## tetragonal Ba1 Ga2 Mg1 Zn1 in I-4m2
PBEsol+D3(BJ) results
heat of formation: -0.4 eV/atom